Calculated properties

| Compound | Space group | System | Method | Result |
|---|---|---|---|---|
| Ru | P6₃/mmc, #194 | interstitial-substitutional N-S pair (S on the Ru site), 96-site supercell, 3.66 Å apart, sharing no host neighbours, N beside 6 Ru | DFT-r2SCAN | relaxation volume difference ΔΩ_rel (pair minus sum of isolated defects) 0.3 Å³; largest shift in position of any host atom 0.16 Å; Bader charge on N -1.10 e; d_min(N-Ru) 1.98 Å; Bader charge on S -0.52 e; d_min(S-Ru) 2.30 Å |
| Mo | Im3̄m, #229 | B-H interstitial pair, 108-site supercell, 3.10 Å apart, sharing 1 host neighbour, B beside 6 Mo, H beside 4 Mo | DFT-r2SCAN | relaxation volume difference ΔΩ_rel (pair minus sum of isolated defects) 0.0 Å³; largest shift in position of any host atom 0.41 Å; Bader charge on B -1.00 e; d_min(B-Mo) 1.98 Å; Bader charge on H -0.52 e; d_min(H-Mo) 1.82 Å |